Simulation summary

[r2SCAN+rVV10] a free-standing (-101) film of 8 cation layers cut from monoclinic (P21/c) Hf0.5Zr0.5O2, Hf and Zr in alternate planes, with 1 NH3 taken up on each face per 35 Å² cell (remark: not checked against measurements): mean QTAIM charge of surface NH3 with 1 nearest-neighbour cation = 0.05 e
[HSE06] H interstitial near the o-HfO2(100)/a-Al2O3 interface, z = 0.2 Å into a-Al2O3 (z = 0 at interface 1), nearest bonded atoms 1 O at q = +1 and 2 Al at q = -1 (remark: one site in one model; the H stays a proton, with its electrons on the stack's own atoms; this method missed its lab check): one third of the trace of the 177Hf hyperfine tensor A, atom with the most spin, charge state 0 = 38.1 MHz
[LAK on r2SCAN geometries] indium zinc oxide (amorphous, 5 In per 1 Zn), O atom (bonded to 3 In at 2.07 to 2.08 Å), quenched structure 6, no defects (remark: such values missed their lab check; a learned potential made the glass): ¹⁷O quadrupolar coupling constant C_Q = 5.22 MHz
[PW6B95-D3(BJ)//ωB97X-D3(BJ)] protolytic ligand exchange Sn(N(CH3)2)4 + CH3OH → Sn(N(CH3)2)3(CH3O) + HN(CH3)2 in the gas phase (remark: the same calculation in ωB97M-V missed its lab check on activation energies): ΔH‡(298 K) relative to separated reactants on the singlet surface = -5.6 kJ mol⁻¹
[r2SCAN+rVV10] a single Cr adatom at an A step (with a square microfacet) of Ir(111): energy at the lower step edge relative to the terrace = -1.198 eV
[RPBE//r2SCAN+rVV10] bare anatase TiO2(101), etch step *Ti + *OH + HBr(g) → *Ti-Br + H2O(g) (HBr turning OH into H2O; once the site has reacted with 1 HBr), 1.16 nm² cell (remark: not checked against measurements; includes a rearrangement after desorption): E_des of the gaseous product = 0.19 eV
[HISS] zircon-type hafnium(IV) silicate, N_O, spin-polarized, total moment 1 μB at charge state +4 and 2 μB at charge state +3 (remark: it has rearranged away from the named sites; the same atoms are lower as another defect; one charge is never the lowest (negative U); the spin is unsure): configuration coordinate displacement ΔQ for the +4/+3 transition = 10.21 amu^½ Å, maximum atomic displacement between charge states +4 and +3 = 1.23 Å
[r²SCAN] polar orthorhombic (Pca21) HfO2 with In on 6.25% of the cation sites and compensating vacancies on 1.56% of the O sites, (111) film at 0% biaxial strain, one quasi-random Hf30In2O63 cell, uniform polarization reversal with the polar and spacer layers swapping roles (remark: not checked against measurements): total energy change on polarization reversal with the dopant configuration frozen = 7.9 meV per formula unit, half of the polarisation reversal 2P_s along the c-axis = 48.5 μC cm⁻²